Computed values

bare GaAs(110), surface Ga atom (bonded to 2 As, and to F of the adsorbate; 0.3 Å below the adsorbate-free surface's top heavy atom) beside reacted NF3 (split into FN (on As and Ga) and 2 × F (on Ga)), coverage 0.74 per nm² | HSE06 ΔSCF on r²SCAN+rVV10 geometries (remark: its lab check passed, but had no case like this; its calibration, in a metal, may not carry over; other products may be lower) | E_B(Ga 2p3/2) (adsorbate-free surface E_vac = 0, calibrated to one experimental line): 1122.31 eV
single Ti atom adsorbed on Cu(110) at a biaxial strain of −1.5% | transition-state theory on RPBE with r²SCAN+rVV10's prefactor (remark: not checked against measurements; the prefactor is assumed, and may be tenfold off) | adatom-surface atom exchange rate per path at 25 °C: 9e+09 s⁻¹ | adatom-surface atom exchange rate per path at 100 °C: 2.8e+10 s⁻¹ | adatom-surface atom exchange rate per path at 250 °C: 1e+11 s⁻¹
hydroxylated SrO-terminated (001) surface of tetragonal SrTiO3 with 3.3 Sr–Sr bridging OH/nm² and 3.3 lattice OH/nm², etch step *Ti + *OH + HF(g) + HF(g) → *Ti-F + HF(g) + H2O(g) (HF turning OH into H2O, with a second HF as the proton's relay, with its F going to Ti), 1.21 nm² cell | HSE06-D3(BJ)//r²SCAN+rVV10 (remark: not checked against measurements; the surface is metastable, as it has a lower form) | ΔE (separated reactants → separated products): -0.22 eV
TaN in P-6m2, no. 187, freestanding 3.03 nm (0001) film, 21 atomic layers, both faces Ta-terminated, 300 K, current along [11-20] | PBEsol + non-self-consistent spin-orbit coupling on rescaled r²SCAN geometries (remark: not checked against measurements; functionals differ widely on its moments) | ballistic Landauer conductance per unit width at μ − E_F = -0.2 eV: 10.9 G₀/nm | ballistic Landauer conductance per unit width at μ − E_F = -0.1 eV: 9.92 G₀/nm | ballistic Landauer conductance per unit width at μ − E_F = +0.1 eV: 7.19 G₀/nm | ballistic Landauer conductance per unit width at μ − E_F = +0.2 eV: 6.02 G₀/nm
alpha-Al2O3 in R-3c, no. 167, Hf_Al-O_i complex, charge +2, spin 1/2, about C1 symmetry, nucleus: Al with 6 O at 1.75 to 1.93 Å, 1.78 Å from the atom with the most spin | r²SCAN on HSE06 geometries (remark: the isotropic part lacks core polarization) | isotropic component of the aluminum-27 hyperfine interaction: -21.0 MHz | ²⁷Al anisotropic hyperfine constant b (A∥ = a + 2b): 0.72 MHz
amorphous Si40C44H60 (SiC:H, [H] = 42 at.%), reaction Si-H + CH3OH → Si-OCH3 + H2 of one molecule with one Si-H bond, at one 1.49 Å bond picked for a low transition state, with the attacked Si bonded to 1 H and 3 C, and the leaving H to 1 Si | rev-vdW-DF2 on r²SCAN+rVV10 geometries (remark: not checked against measurements; the glass is a bond-switching model) | encounter complex energy relative to the infinitely separated molecule and glass: -0.36 eV
a-InGaZnO (In:Ga:Zn = 3:1:1), nearest metal to an H on metal at interstitial H (charge -1) | HSE06 on r²SCAN geometries (remark: such values missed their lab check; a learned potential made the glass; some sites include a lasting rearrangement of the glass; most sites probably have a lower form) | average absolute value of e²qQ/h (C_Q) for ⁶⁷Zn at 11 such sites occupied by zinc: 16.9 MHz | lower end of the range of ⁶⁷Zn C_Q magnitudes across 11 sites occupied by zinc: 9.7 MHz | largest absolute ⁶⁷Zn NQCC (C_Q) of 11 sites with Zn in that position: 24.9 MHz | standard deviation (1σ) of the magnitude of the ⁶⁷Zn quadrupolar coupling constant C_Q over 11 Zn sites: 5.1 MHz | ⁶⁷Zn NQCC magnitude abs(C_Q), averaged over the 7 sites where it is bonded to 3 O and 1 H: 16.4 MHz | ⁶⁷Zn NQCC magnitude abs(C_Q), averaged over the 4 sites where it is bonded to 4 O and 1 H: 17.8 MHz
hafnon (HfSiO4), Al_Si-N_O complex, charge +3, spin 1/2, about C1 symmetry, nucleus: O with 1 Si at 1.63 Å and 2 Hf at 2.14 to 2.22 Å, 3.14 Å from the atom with the most spin | r²SCAN on HSE06 geometries | C_Q(¹⁷O): -2.25 MHz | site spin magnetisation (Voronoi-cell integration): 0.006 electrons
a-InGaZnO (In:Ga:Zn = 1:2:1), O atom (bonded to 1 In, 1 Ga and 3 Zn; 2.93 Å from the defect) at interstitial H (charge -1; as H on metal; nearest metals Zn at 1.6 Å, Zn at 1.8 Å, Zn at 2.9 Å, In at 3.3 Å and Ga at 3.5 Å) | r²SCAN (remark: not checked against measurements; a learned potential made the glass; usually not the lowest form at this charge; includes a lasting rearrangement of the glass; without the cell's charged background, about 0.2 eV higher per unit of positive charge; with the core hole its sign may differ) | initial-state O 1s core-level shift (CLS) from the mean O binding energy in the defect-free film: 0.00 eV | initial-state contribution to the O 1s binding energy shift, referenced to the same atom with no defect present: -0.23 eV
romarchite (SnO), F_O-v_Sn complex, charge -1, atom: F with 3 Sn at 2.27 to 2.34 Å and 4 O at 2.62 to 2.86 Å, part of the defect | HSE06 ΔSCF on r²SCAN geometries (remark: such values missed their lab check, which had only other elements) | F 1s core-level binding energy shift relative to substitutional F on the O site in charge state +1: -0.80 eV
clean monoclinic HfO2(001) surface, C atom (in C5HF6O2; bonded to O and 2 C) of reacted hexafluoroacetylacetone (enol) (split into C5HF6O2 (on Hf and O) and H (on O)), coverage 0.95 per nm² | PBEsol ΔSCF on r²SCAN+rVV10 geometries (remark: not checked against measurements; the surface is metastable, as it has a lower form; other products may be lower) | chemical shift in C 1s binding energy against C bonded to O and 2 C in gaseous 1,1,1,5,5,5-hexafluoro-2,4-pentanedione (bonds of 1.31, 1.36 and 1.52 Å to heavy atoms): -2.52 eV
clean RuAl(110) surface, ordered monolayer of the phosphonic acid C6H6F9O3P (R-PO(OH)2 → RPO3H* + ½ H2, R = 1H,1H,2H,2H-perfluorohexyl), 2.28 molecules per nm², 2 per cell | rev-vdW-DF2 (remark: this kind of calculation missed its lab check; r2SCAN+rVV10's magnetism here may be an artefact) | monolayer height, measured from the uncoated surface's highest atom to the molecules' highest atom with H omitted: 7.7 angstrom
fluorinated wurtzite ZnO(10-10) with 11.9 F per nm², Cl atom (bonded to 2 Zn of the surface) of reacted TaCl5 (split into Cl4Ta (on F, O and Zn) and Cl (on Zn)), coverage 0.75 per nm² | r²SCAN on r²SCAN+rVV10 geometries (remark: the surface is metastable, as it has a lower form; other products may be lower) | Q_Bader of Cl (ground state): -0.59 e | q_Bader(Cl) with the core hole (hole charge included): 0.07 e | number of electrons gained by the adsorbate on core-hole formation from Bader analysis, which overestimates the charge transfer: 0.28
polar orthorhombic (Pca21) HfO2 with Sc on 6.25% of the cation sites and V on 6.25% of the cation sites, stress-free, one quasi-random Hf28Sc2V2O64 cell, uniform polarization reversal with oxygen crossing the cation planes, through Pbcm | LDA (remark: the same calculation in r2SCAN+rVV10 missed its lab check; real films switch at far lower fields) | homogeneous-switching coercive field from the path's steepest slope, forward: 16.0 MV/cm | E_c,int from the path's maximum slope, backward direction: 11.2 MV/cm
Si0.5Ge0.5(001)-(2×1) at the Si in-plane lattice parameter (ε = −2.0%), otherwise clean, reaction Al(CH3)2* → AlCH3* + CH3* (decomposition of an adsorbed fragment; the group's CH3 moves to a surface Si atom that is three or more bonds from its site, and its Al atom bonds to a surface Si atom that is two bonds from its site) at the two atoms of one dimer (Si-Al(CH3)2 and Si-CH3), 2.36 nm² cell | r²SCAN+rVV10 (remark: a state with two lone dangling bonds may have a lower, spin-polarized form; one random arrangement of the alloy; the initial surface has a lower form; the surface rearranged as it relaxed) | ZPE correction to the reaction energy: 0.07 eV
the aqueous cleavage of the Si-Si bond of SiF3-SiH2CH3 (a cluster model of carbon-doped silicon) by water, 3 further explicit waters, in pure water, associative path | ωB97M-V/SMD//B3LYP-D4 (remark: this method missed its lab check; a structure keeps a stray imaginary mode) | relative electronic energy of the product complex (separated reactants set to zero): -138.0 kJ/mol
beta-Si3N4 in P6_3/m, no. 176, Si_N-Ti_Si complex, charge +1, on the N site with 3 Si at 1.73 Å, atom: Ti with 4 N at 1.86 to 2.50 Å and 1 Si at 2.43 Å, part of the defect | PBEsol ΔSCF on r²SCAN geometries (remark: such values missed their lab check, which had only other elements; less sure, as charge may have moved towards the hole) | Ti 2p core-level binding energy shift relative to substitutional Ti on the Si site in charge state 0: -0.23 eV
C2H5 adsorbed on Ru(0001) precovered with 1.9 chd per nm², 1.59 nm² cell, chd: 1,3-cyclohexadiene | optB88-vdW//rev-vdW-DF2 (remark: the same calculation in rev-vdW-DF2 missed its lab check on clean surfaces) | formation energy relative to CH4(g) and H2(g): 0.94 eV
sinoite (Si2N2O), Mn_Si defect, charge -1, spin 2, about C1 symmetry | PBEsol on HSE06 geometries | N↑ − N↓ summed over all Mn atoms: 3.48 electrons | N↑ − N↓ summed over all N atoms: 0.28 electrons | N↑ − N↓ summed over all O atoms: 0.13 electrons | N↑ − N↓ summed over all Si atoms: 0.11 electrons
non-crystalline In-Ga oxide of metal composition In:Ga = 1:5, O atom (bonded to 3 Ga; 3.91 Å from the defect) at interstitial H (charge +1; as a hydroxyl; nearest metals Ga at 2.4 Å, In at 2.6 Å, Ga at 2.7 Å, Ga at 2.9 Å and Ga at 3.0 Å) | r²SCAN (remark: such values missed their lab check; a learned potential made the glass) | ¹⁷O quadrupole coupling C_Q (eQV_zz/h): 6.43 MHz | quadrupolar asymmetry parameter η_Q: 0.32
amorphous Ga-Zn oxide (Ga:Zn = 5:1), Ga atom (bonded to 5 O at 1.84 to 2.08 Å), defect-free, quenched sample 7 | LAK on r²SCAN geometries (remark: such values missed their lab check; a learned potential made the glass) | ⁷¹Ga quadrupole coupling constant (C_Q): 22.7 MHz
alpha-quartz GeO2 in P3121, Al on Ge's site, net spin 2 μB at charge +1 and 1 μB at charge 0, in a metastable form at charge 0 | r²SCAN (remark: one charge would lose its carrier to a band; from an extrapolated curve; such barriers missed their lab check, and real ones can be far lower) | classical activation energy for hole capture at charge 0, from the CC diagram: 0.15 eV | activation barrier for capture of a hole at charge 0, Marcus model: 0.16 eV
aqueous reaction SiF3-N(SiH3)2 + HF2⁻ (Si–N scission, SiN_x cluster model), 1 further explicit water, etchant at 1 mol/L, associative path | LC-ωPBE-D3(BJ)/SMD//B3LYP-D4 (remark: this method missed its lab check; with so few waters the barrier may be far off; ωB97M-V's Si-N barriers are far below those from measured etch rates) | ΔG‡(25 °C, largest rise from reactants or any earlier minimum): 49.4 kJ/mol | per-bond log10 TST rate (rate in s⁻¹) for 1 M etchant at T = 25 °C: 4.1
SiH2CH3 adsorbed on Si-terminated CoSi2(111) precovered with 1.3 iPr-amd per nm², 1.49 nm² cell, iPr-amd: N,N'-diisopropylacetamidinate | r²SCAN+rVV10//rev-vdW-DF2 (remark: the same calculation in rev-vdW-DF2 missed its lab check on clean surfaces) | energy of formation from CH4(g), SiH4(g) and H2(g): -0.66 eV